wolframite-type InNbO₄, Cd_Nb defect, 1 of 4 replaced / r2SCAN / net spin moment of the cell 3 μB / largest spin moment on one atom 0.784 μB
trigonal Co₂Ga₂Ge (P3̄m1), Tl_Ga defect, 1 of 12 replaced / PBEsol / density of states within about 0.4 eV of the Fermi level 0.652 states/eV per atom
tetragonal BaNiSnGe₂ (I4mm), Pt_Ni defect, 1 of 5 replaced / PET-OMat-S (machine-learned potential) / substitution energy -1.05 eV
tetragonal Sr₂Pt₄PdGa₃ (P4̄m2), Cd_Ga defect (8-fold site), 1 of 12 replaced / r2SCAN+SOC / density of states within about 0.4 eV of the Fermi level 0.387 states/eV per atom
InAlN2 (P3m1), neutral N vacancy (next to 3 Al and 1 In), 36-atom cell / DD-r2SCANH / theoretical widest gap near the Fermi level 2.497 eV / theoretical gap between filled and empty levels 0.000 eV [observed: Al0.5In0.5N (alloy, wurtzite, P63mc): optical gap 2.56 eV (film, sputtered on sapphire, degenerate n-type 10^20-10^21 cm-3, Burstein-Moss shifted)]
orthorhombic TiRuBi₂O₈ (Amm2) / r2SCAN (remark: doubtful: the cell and its end members may not have kept one structure) / energy of mixing from RuBiO4 and TiBiO4 in the Cmcm structure -38.15 meV/atom
triclinic Lu₃Sc₃Se₄S₄ (P1̄) / r2SCAN / theoretical band gap 0.00 eV
La3PbC (Pm-3m), neutral Pb vacancy, 40-atom cell / HSE06 / density of states within about 0.4 eV of the Fermi level 0.547 states/eV per atom